HSE06 hybrid DFT predicts that an O vacancy with added H near the interface of HfSiO4 on Si(001) (0.4 Å into the amorphous HfSiO4 from interface 1, the upper (001) face of Si against HfSiO4) (remark: one site in one model; shallow levels aren't counted) has a stable defect charge state q from VBM to CBM of Si of 1 e.
HSE06 hybrid DFT gives a regular Si atom (as a self-trapping site) near the interface of SiO2 on Si(001) (z = 2.3 Å into a-SiO2 (z = 0 at interface 2), bonding neighbors: 4 O) (remark: one site in one model; shallow levels aren't counted) a stable defect charge state q from VBM to CBM of Si of 0.00 e.